Simulation summary

gas-phase dissociative ionization e⁻ + BCl2(SMe) → BCl2⁺ + SMe + 2 e⁻ by ωB97M-V//ωB97X-D3(BJ) (remark: not checked against measurements) => thermodynamic threshold energy at 0 K 11.69 eV
Si4O5N2 on Si(001), Si dangling bond (backed by three Si, a model of the Pb1 centre) near the interface, 1.0 Å into the Si from interface 2, total charge 0, reaction: Si-H → bare Si + H in a nearby bond by r2SCAN meta-GGA (remark: one path at one site in one model; the same calculation in HSE06 missed its lab check) => barrier for the forward reaction 2.42 eV
gas-phase reaction CH3C(O)OH + Si(OCH3)(OSiH3)3 → Si(OH)(OSiH3)3 + CH3OC(CH3)O, second reactant: a molecular model of a methoxy group; surface modeled: silica by ωB97X-D3(BJ) => reacting H-O bond length in reactant 1 0.97 angstrom, Mayer bond order of the first reactant's reacting hydrogen–oxygen bond 0.95, R_C–O (reacting bond in reactant 2) 1.42 angstrom, Mayer bond order of the second reactant's reacting carbon–oxygen bond 0.87, Hirshfeld atomic charge q(C) in the second reactant -0.02 e
Al₂O₃ in the amorphous state, reaction Al-O + HF → Al-F + H-O of one molecule with one Al-O bond, at the saddle point for one 1.88 Å bond chosen for a low-lying saddle, Al under attack bound to 5 O, departing O bound to 3 Al at 94° and 131° from the bond by r²SCAN+rVV10 (remark: a learned potential made the glass) => imaginary frequency (rest of the glass fixed) 88 cm^-1, distance between the attacked Al and the leaving O 2.05 angstrom, separation between the Al under attack and the incoming molecule's F 2.30 angstrom, distance between the attacking molecule's fluorine and the transferring hydrogen 1.07 angstrom, O(leaving)–H(transferred) distance 1.32 angstrom